Calculated properties

## AlGaTe2 in P4/nmm, 4 + 4 superlattice
DFT (r2SCAN) results
density: 5.777 g/cm³
mean distance to the nearest neighbour: 2.828 Å
lattice constant a: 4.146 Å
lattice constant c: 23.54 Å
mean distance from Ga to its 6 nearest neighbours: 2.965 Å
mean distance from Al to its 6 nearest neighbours: 2.911 Å

## Ag2AsPSe2 in Pmn21, 2 + 2 superlattice
hybrid DFT (HSE06) results
remark: doubtful: the average over energy may be far from the value at the Fermi level itself, and can even change the other way
density of states within about 0.4 eV of the Fermi level: 0.073 states/eV per atom

## MnCoNi₂ in P4/mmm, no. 123
DFT (PBEsol) results
lattice constant a: 3.451 Å
lattice constant c: 3.551 Å
density: 9.084 g/cm³
mean distance to the nearest neighbour: 2.440 Å
mean distance from Mn to its 12 nearest neighbours: 2.464 Å

## ordered Sn₀.₅Ge₀.₅O₂ in Cmmm, no. 65
hybrid DFT (HSE06) results
calculated band gap: 3.06 eV

## Nb2CoIrNi8 in P-4m2, 1 + 1 superlattice
DFT (r2SCAN) results
density of states within about 0.4 eV of the Fermi level: 0.758 states/eV per atom
spin polarisation near the Fermi level: -23.74 %
largest spin moment on one atom: 1.851 μB

## CoB (cobalt monoboride) in Pnma, no. 62
PBEsol+DMFT results
largest lasting moment of a d shell in the paramagnet: 0.000 μB
largest instantaneous moment of a d shell: 1.402 μB
mass enhancement of the quasiparticles: 1.286

## ZnCdTaN3 in Cm, 2 + 2 superlattice
DFT (PBEsol) results
volume: 13.8 Å³ per atom

## ordered Mo₀.₅W₀.₅Co₄Pt in Pmn2₁, no. 31, m/n superlattice, m = 2, n = 2
DFT (r2SCAN) results
remark: doubtful
density: 12.93 g/cm³
mean distance to the nearest neighbour: 2.469 Å
lattice constant a: 4.691 Å
lattice constant b: 9.407 Å
lattice constant c: 6.645 Å
mean distance from Mo to its 16 nearest neighbours: 2.788 Å

## PbSeS in P2/m, no. 10, m/n superlattice, m = 1, n = 1
HLE16 results
onset of strong absorption (10 per μm): 1.696 eV
reflectance at 589 nm: 24.87 %
refractive index at 589 nm: 2.888
extinction coefficient at 589 nm: 0.509
refractive index at 193 nm: 1.393
extinction coefficient at 193 nm: 1.736

## NbPtGe in Pnma, no. 62
DFT (PBEsol) results
density of states within about 0.4 eV of the Fermi level: 0.636 states/eV per atom

## cubic perovskite CaNbO₃
DFT (PBEsol) results
density of states within about 0.4 eV of the Fermi level: 0.238 states/eV per atom
shear modulus (Hill average): 69.82 GPa
Young's modulus (Hill average): 186.9 GPa
elastic constant C11: 400.6 GPa
elastic constant C12: 88.32 GPa
elastic constant C44: 37.93 GPa

## Ba3Ca3S5 in C2/m, 2 + 2 superlattice
PET-OMAD-S (machine-learned potential) results
volume: 28.9 Å³ per atom

## Cr₂Mn₃Al in P4/mmm, no. 123
DFT (r2SCAN) results
volume: 11.2 Å³ per atom

## Fe₃Co₂Ir₂Cu in P4/mmm, no. 123, m/n superlattice, m = 2, n = 2
DFT (PBEsol) results
volume: 11.9 Å³ per atom

## Cd₂ScN in R3̄m, no. 166
DFT (PBEsol) results
density of states within about 0.4 eV of the Fermi level: 0.670 states/eV per atom

## ordered Ga₀.₅Al₀.₅P₀.₂₅As₀.₇₅ in Pmm2, no. 25
hybrid DFT (HSE06) results
hole mass (harmonic mean over directions): 0.226 m_e